Q: What does optB88-vdW//rev-vdW-DF2 give for the bond scission of adsorbed CH3N(CH2)CH3 that gives CH3N(CH2)CH2* and H* on molybdenum (110) (remark: not checked against measurements)?
A: The ΔEr (each adsorbed species calculated separately) is -0.40 eV.

Task: estimate the r2SCAN+rVV10//rev-vdW-DF2 result for the reaction NH3* + O* → NH2* + OH* on Ru(0001) precovered with 7.9 O per nm² (1.02 nm² cell) (remark: not checked against measurements).
Answer: ΔEr (each adsorbed species calculated separately) 0.68 eV